Simulation summary

1. InGaZnO4 (amorphous, low density, 5.24 g/cm³), O atom (bonded to 1 In and 3 Zn; to 2 In and 1 Zn without the defect; 2.52 Å from the defect) at an O vacancy (charge +2; the missing O was bonded to 1 Ga and 2 Zn; nearest metals Zn at 2.1 Å, Zn at 3.1 Å, Zn at 3.3 Å, Zn at 3.4 Å and In at 3.4 Å): DFT-r2SCAN (remark: not checked against measurements; a learned potential made the glass; includes a lasting rearrangement of the glass; without the cell's charged background, about 0.2 eV higher per unit of positive charge; with the core hole its sign may differ) initial-state O 1s binding-energy shift (relative to its element's mean in the defect-free film) 0.94 eV, initial-state O 1s binding-energy shift (relative to the same atom without the defect) 1.12 eV